{"formula": "titanium monoaluminide", "sg": "Pmma", "case": "Mo dopant on a Ti site (MoTi) (next to 6 Al and 6 Ti), site fraction 1/16", "xc": "DFT-PBEsol", "density of states N(E) averaged over approximately EF ± 0.4 eV [states/eV per atom]": 0.933}
{"formula": "Au10BaCa", "sg": "Pmmm", "case": "neutral Au vacancy (VAu) (site 1 of 5), 24-atom supercell, referenced to the pure elements", "xc": "WC", "remark": "doubtful: it includes the strain energy of another functional's geometry", "E_f [eV]": 1.35}
{"formula": "I2SSr2", "sg": "C2/m", "xc": "HSE06+D3", "unit-cell parameter a [Å]": 4.481, "c-axis lattice parameter [Å]": 32.55, "density [g cm⁻³]": 4.060, "⟨dNN⟩ [Å]": 3.141, "mean interatomic distance between strontium and its 6 nearest neighbouring atoms [Å]": 3.157}
{"formula": "CoGa3", "sg": "P42/mnm", "case": "(100) surface, 9.3 Å film", "xc": "DFT-PBEsol", "density of states N(E) averaged over approximately EF ± 0.2 eV [states/eV per atom]": 0.555}